We ran r2SCAN on Mo2Co3Pt2Ni (I-4m2) (remark: doubtful) and found that its formation energy is -0.02 eV per atom.
When Co2Pd2Pt3 (#12) (non-spin-polarized) is calculated with r2SCAN, the V/N is 13.8 Å³/atom.